| formula | symmetry | system | functional | remark | result |
|---|---|---|---|---|---|
| c-silicon | - | Siᵢ defect, charge +1, spin 1/2, about C3v symmetry, nucleus: Si with 4 Si at 2.35 to 2.39 Å, 5.19 Å from the atom with the most spin | PBEsol on HSE06 geometries | this charge is never the stable one; rough, as it's sensitive to the k-mesh; the isotropic part lacks core polarization | A_iso(²⁹Si) -4.90 MHz; anisotropic ²⁹Si hyperfine constant b (A∥ = a + 2b) -1.25 MHz |
| H*-assisted removal of one ligand from Ir(acac)2* as Hacac* to leave Ir(acac)* on Ir(111) | - | Hacac: acetylacetone (enol), acac: acetylacetonate | rev-vdW-DF2 | this method puts whole depositions too far uphill | reaction energy with each species adsorbed separately -0.06 eV |
| 4H-SiC(0001̄) with single-bilayer steps and hydrogen passivation everywhere but the reaction site | - | reaction SiH2(g) → SiH2* (addition to dangling bonds; the Si atom bridges the two sites) at an atom of a step's edge and a top atom bonded to it (bare Si and bare C), surface cell area 2.62 nm² | r2SCAN+rVV10 | not checked against measurements; a structure isn't fully relaxed | E(product) − E(separated reactants) -3.49 eV |
| a regular Al-O bond near the interface of Al2O3 on Al0.25Ga0.75N(0001) | - | 1.6 Å into the amorphous Al2O3 from interface 1, the Ga face, (0001), of Al0.25Ga0.75N against Al2O3, total charge 0, reaction: among the atoms of Al-O + H2O, a step that breaks Ga-O, O-Al, O-Al, Al-O and O-H and forms Ga-O, Al-O, O-H, O-Al, Al-O, Al-O and Al-O | r2SCAN | one path at one site in one model; a more direct path may be much lower; more than one step, with one saddle converged; not checked against measurements | apparent activation energy relative to the separated neutral site and gas-phase H₂O 1.99 eV |
| defect complex of an oxygen vacancy and an added fluorine atom near the a-Al₂O₃/a-InGaZn₄O₇ heterointerface | - | distance from interface 1 into the amorphous Al₂O₃: 0.1 Å | HSE06 | one site in one model; shallow levels aren't counted | stable charge state q for any EF in the a-InGaZn₄O₇ gap 1 e |
| (Zn, Ta)-codoped w-AlN with Zn on 33.3% and Ta on 16.7% of cation sites | - | fully relaxed, single Al₂₄Zn₁₆Ta₈N₄₈ SQS | HSE06 | functionals disagree widely | static dielectric constant perpendicular to c at fixed strain 10.06; ε∥(0) for E ∥ c at fixed strain 14.37 |
| amorphous In-Ga-Zn oxide (In:Ga:Zn = 2:1:3) | - | In atom (bonded to 6 O; 3.09 Å from the defect) at interstitial H (charge -1; as H on metal; nearest metals Zn at 1.6 Å, Zn at 1.9 Å, Zn at 2.1 Å, Zn at 2.3 Å and Zn at 3.0 Å) | r2SCAN | not checked against measurements; a learned potential made the glass; usually not the lowest form at this charge; without the cell's charged background, about 0.2 eV higher per unit of positive charge; with the core hole its sign may differ | In 1s binding energy shift in the initial-state approximation, relative to the In mean in the pristine film -0.91 eV; initial-state indium 1s core-electron binding energy minus that of the same atom without the defect 0.02 eV |
| C dangling bond with three Si neighbors and an added F atom near the polar 4H-SiC/SiO₂ interface | - | C-face (0001̄) 4H-SiC under study at interface 2 with SiO₂, defect depth 0.9 Å in the 4H-SiC | HSE06 | one site in one model | spin-only total magnetic moment of the supercell, charge state 0 0.00 Bohr magnetons; F–C bond length, the shortest bond of the F atom, in charge state 0 1.422 Å; intrinsic atomic orbital charge, F atom, q = 0 -0.31 e |
| W(110) (clean surface) | - | reaction HfCp2Cl2 → Hf(C5H5)2Cl* + Cl* (HfCp2Cl2 = dichlorobis(cyclopentadienyl)hafnium) at a full inhibitor layer of acetylacetone (enol) (bound by Hacac → C5H7O2* + ½ H2; 2.7 per nm²), 1.48 nm² surface unit cell | optB88-vdW//r2SCAN+rVV10 | not checked against measurements; a product has no bond to the surface, and might desorb; other bonds change too; the inhibitors move aside, over an unknown barrier | reaction energy before product desorption, relative to the separated reactants -0.05 eV |
| Ti monomer on Al(111) | - | - | transition-state theory on PBEsol with r2SCAN+rVV10's prefactor | the same calculation in r2SCAN+rVV10 missed its lab check on barriers | single-path hopping rate in the most favourable direction at 25 °C 1.3e+10 s⁻¹; single-path hopping rate in the most favourable direction at 100 °C 3.9e+10 s⁻¹; single-path hopping rate in the most favourable direction at 250 °C 1.4e+11 s⁻¹ |
| monoclinic HfO2 | P21/c | Si on Hf's site, charge +1, spin 1/2, about C1 symmetry, nucleus: O with 1 Si at 1.79 Å and 2 Hf at 2.39 to 2.51 Å, 2.19 Å from the atom with the most spin | HSE06 | - | ¹⁷O Fermi contact term -60.7 MHz; oxygen-17 anisotropic hyperfine constant b, defined by A∥ = a + 2b -73.2 MHz; ¹⁷O quadrupolar coupling constant CQ 7.44 MHz; EFG asymmetry (Vxx − Vyy)/Vzz 0.58; spin-up minus spin-down electron count in the atom's Voronoi cell 0.451 electrons; s-projected spin magnetization within the atom's PAW sphere 0.011 electrons |
| the gas-phase dissociative ionization e⁻ + SiFI3 → SiI3⁺ + F + 2 e⁻ | - | - | CCSD(T)//ωB97X-D3(BJ) | not checked against measurements | minimum energy thermochemically required for the reaction at 0 K 13.36 eV |
| methyl-functionalized amorphous SiO₂ (model of SiOCH) with 2.8 Si-CH₃/nm² and 1.4 OH/nm² | - | dicarbonyl(cyclopentadienyl)cobalt adsorbed, 1.45 nm² surface unit cell | transition-state theory on HSE06-D3(BJ)//r2SCAN+rVV10 | not checked against measurements; one patch of a glass that a learned potential made; the slab may have a lower form | Ea(molecular desorption, 250 °C) in the Arrhenius rate law 0.70 eV; 150 °C rate constant for desorption as the intact molecule, as log10(k/s⁻¹) 9.2; 250 °C rate constant for desorption as the intact molecule, as log10(k/s⁻¹) 10.8; 350 °C rate constant for desorption as the intact molecule, as log10(k/s⁻¹) 11.9; 450 °C rate constant for desorption as the intact molecule, as log10(k/s⁻¹) 12.6 |
| gaseous CoOF | - | name: fluorooxocobalt | binary-encounter-Bethe (BEB) theory on Hartree-Fock orbitals with an ωB97M-V threshold | not checked against measurements; its ionization threshold is unsure; Hartree-Fock's electronic state may differ from DFT's | total electron impact ionisation cross-section at 12 eV 0.00885 Å²; total electron impact ionisation cross-section at 15 eV 0.147 Å²; total electron impact ionisation cross-section at 20 eV 0.903 Å²; total electron impact ionisation cross-section at 30 eV 2.36 Å²; total electron impact ionisation cross-section at 50 eV 3.94 Å²; total electron impact ionisation cross-section at 70 eV 4.63 Å² |
| reaction CH₃CH₂C(C)O* + O* → CH₃CHC(C)O* + OH* on the Ru(101̄5) surface | - | - | harmonic transition-state theory on RPBE//rev-vdW-DF2 | - | common logarithm of the rate constant of the forward reaction in s⁻¹ per site, at 200 °C and unit coverages 1.1; common logarithm of the rate constant of the forward reaction in s⁻¹ per site, at 300 °C and unit coverages 3.2; common logarithm of the rate constant of the forward reaction in s⁻¹ per site, at 400 °C and unit coverages 4.7; log10 kb (s⁻¹ per site, unit coverages) at 300 °C 2.5 |
| reaction SiH⁺(g) → Si(g) + H⁺(g) | - | - | ωB97M-V//ωB97X-D3(BJ) | not checked against measurements | dissociation energy (T = 0 K) 8.82 eV |
| hydroxylated monoclinic ZrO₂(1̄11) slab carrying 2.3 terminal OH groups, 2.3 bridging OH groups and 2.3 H₂O molecules per square nanometer | - | band of the bend of OH bonded to two Zr (the lower in wavenumber of 2 such; 3 modes per cell), 1.3 nm² supercell | r2SCAN+rVV10 | such values missed their lab check in r2SCAN+rVV10 | mean harmonic wavenumber weighted by IR intensity 753 cm^-1; harmonic frequency ω of the deuterated analog (D for H) 563 cm^-1 |
| Si(OEt)4 adsorbed on TiN(111), with a full layer of O in the places of the next N | - | coverage 0.68 per nm², intact | r2SCAN+rVV10 | an idealized termination; a bond of the surface opens | shortest interfacial O-Ti bond, adsorbate O to substrate Ti 2.12 Å; largest adsorption-induced change in C-O bond length 0.045 Å; largest adsorption-induced change in Si-O bond length 0.034 Å; largest change in C-C bond length on adsorption -0.010 Å |
| polar orthorhombic (Pca21) ZrO2 with Al on 6.25% of the cation sites and compensating vacancies on 1.56% of the O sites | - | (111) film at -1% biaxial strain, one quasi-random Zr30Al2O63 cell, single domain, axis 1 the long one and 3 along the polarization as counted from fluorite | r2SCAN+rVV10 | the polar phase is strongly distorted | clamped-ion elastic modulus C33 451 GPa |
| gaseous OsS3 | - | name: osmium trisulfide | ωB97M-V//ωB97X-D3(BJ) | - | energy of the optimised cation relative to the vertically ionised molecule -0.19 eV; anion relaxation energy (E_relaxed − E_neutral geometry) -0.14 eV |
| (Al, Ta) co-doped monoclinic ZrO₂ (P21/c) with 3.12% Al and 3.12% Ta on the cation sites | - | fully relaxed, single Zr₃₀AlTaO₆₄ SQS | HSE06 | not checked against measurements | computed Eg (counting any defect levels) 5.17 eV |
| non-crystalline InGaZnO₄ formed by cooling at 270 kelvin per picosecond | - | O atom (bonded to 1 In, 1 Ga and 2 Zn; 3.96 Å from the defect) at interstitial H (charge +1; as a hydroxyl; nearest metals Ga at 2.3 Å, In at 2.5 Å, Ga at 2.5 Å, Zn at 2.6 Å and Ga at 2.7 Å) | r2SCAN | such values missed their lab check; a learned potential made the glass | ¹⁷O QCC (C_Q) 1.50 MHz; electric-field-gradient (EFG) asymmetry η 0.51 |
| slab model of the orthorhombic Pca21 Hf₀.₅Zr₀.₅O₂ (100) surface (free-standing, 6 cation layers) | - | polar axis c, Hf and Zr in alternate planes, 1×2 cell, bare, doped with 1 Ge for Hf per 51 Å² cell, dopants in the middle layers | r2SCAN+rVV10 | not checked against measurements; includes the doped film's leaving its phase; the k-mesh can miss a band edge | ionisation energy (face with the higher vacuum level before doping) 7.63 eV; ionisation energy (face with the lower vacuum level before doping) 7.56 eV; electron affinity (face with the higher vacuum level before doping) 3.52 eV; electron affinity (face with the lower vacuum level before doping) 3.45 eV; computed Eg (counting any surface states) 4.11 eV |
| the aqueous cleavage of the Si-N bond of Si(NH2)2F-NHSiH3 (a cluster model of silicon nitride) by water | - | 3 further explicit waters, in pure water, associative path | DLPNO-CCSD(T)/CBS//B3LYP-D4 plus ωB97M-V/SMD solvation | this method missed its lab check; in ωB97M-V/SMD it lies below a neighboring minimum, so is no barrier from that side | ΔG_TS4 relative to the sum of the isolated reactants (H transfer, T = 25 °C) 29.0 kJ mol⁻¹ |
| first transition state for hydrolysis of the Si-O bond of the SiO₂ cluster model Si(OH)F₂-OSi(OH)₃ in aqueous solution | - | 3 further explicit waters, in pure water, associative path; at this point: Si-O forms | B3LYP-D4/C-PCM | - | interatomic distance r(Si-O) for the bond to the departing group 1.612 Å; unsigned wavenumber of the imaginary mode 172 cm^-1; length of the forming Si–O bond 2.262 Å; ∠(forming bond, bond to LG) 86 deg |
| the gas-phase dissociative ionization e⁻ + NbO(OMe) → NbO⁺ + OCH3 + 2 e⁻ | - | - | B2GP-PLYP-D3(BJ)//ωB97X-D3(BJ) | not checked against measurements | minimum energy thermochemically required for the reaction at 0 K 11.37 eV |
| gaseous ZrCpH | - | name: (cyclopentadienyl)hydridozirconium | binary-encounter-Bethe (BEB) theory on Hartree-Fock orbitals with an ωB97M-V threshold | not checked against measurements; Hartree-Fock's electronic state may differ from DFT's | total electron impact ionisation cross-section at 8 eV 0.552 Å²; total electron impact ionisation cross-section at 10 eV 1.43 Å²; total electron impact ionisation cross-section at 12 eV 3.03 Å²; total electron impact ionisation cross-section at 15 eV 5.07 Å²; total electron impact ionisation cross-section at 20 eV 8.48 Å²; total electron impact ionisation cross-section at 30 eV 13.0 Å² |
| amorphous In-Ga-Zn-O (In:Ga:Zn = 5:1:6) | - | O atom (bonded to 2 In and 1 Zn; to 2 In and 2 Zn without the defect; 2.94 Å from the defect) at interstitial H (charge -1; as H on metal; nearest metals Zn at 1.6 Å, Zn at 1.7 Å, In at 2.7 Å, In at 3.4 Å and Ga at 3.6 Å) | r2SCAN | not checked against measurements; a learned potential made the glass; usually not the lowest form at this charge; includes a lasting rearrangement of the glass; without the cell's charged background, about 0.2 eV higher per unit of positive charge; with the core hole its sign may differ | O 1s binding energy shift in the initial-state approximation, relative to the O mean in the pristine film 0.11 eV; initial-state oxygen 1s core-electron binding energy minus that of the same atom without the defect -0.17 eV |
| amorphous In-Ga-Zn-O (In:Ga:Zn = 3:1:2) | - | O atom (bonded to 2 In and 1 Ga; 2.50 Å from the defect) at an O vacancy (charge +2; the missing O was bonded to 2 In, 1 Ga and 1 Zn; nearest metals In at 2.1 Å, In at 2.3 Å, Ga at 2.4 Å, Zn at 2.9 Å and Ga at 3.3 Å) | r2SCAN | such values missed their lab check; a learned potential made the glass; includes a lasting rearrangement of the glass | ¹⁷O QCC (C_Q) 5.11 MHz; electric-field-gradient (EFG) asymmetry η 0.43 |
| Ni2Al3 | P-3m1 | Al vacancy, the 2d Al site | r2SCAN + defect scattering theory | not checked against measurements | direction-averaged residual resistivity per atomic percent in the dilute limit 16.3 μΩ cm per at.%; dρ_0,a/dc (c → 0) 10.7 μΩ cm per at.%; Δρ0,c per at.% in the dilute limit 27.4 μΩ cm per at.% |
| clean Pd-terminated Pd₂Si(112̄0) surface (Fe₂P-type structure) | - | cut leaving the top layer 0.69 Å over a (Si) layer, smallest surface repeat unit | PBEsol + Boltzmann transport | the same calculation in r2SCAN missed its lab check on pure metals | 1 - p (0 for a specular surface) 0.251; excess resistivity × film thickness per surface, thick-film limit, mean over current directions 8.34 μΩ cm nm; excess resistivity × film thickness per surface, thick-film limit, for current flow along [0001] 6.49 μΩ cm nm; excess resistivity × film thickness per surface, thick-film limit, for current flow along [11̄00] 10.19 μΩ cm nm; fraction of drift momentum lost in electron scattering, 1 - p, before relaxation (0 if specular) 0.258; resistivity increase due to surface scattering times film thickness, per surface, for thick films with specularity set to zero 33.28 μΩ cm nm |
| atomic F adsorbed on N-terminated ε-TaN(10-11) | - | - | r2SCAN+rVV10//rev-vdW-DF2 | the same calculation in rev-vdW-DF2 missed its lab check on binding energies | adsorption Gibbs free energy ΔG_ads(T, p) at T = 200 °C and p = 10 Pa, harmonic approximation -5.22 eV; adsorption Gibbs free energy ΔG_ads(T, p) at T = 300 °C and p = 10 Pa, harmonic approximation -5.01 eV; adsorption Gibbs free energy ΔG_ads(T, p) at T = 400 °C and p = 10 Pa, harmonic approximation -4.80 eV |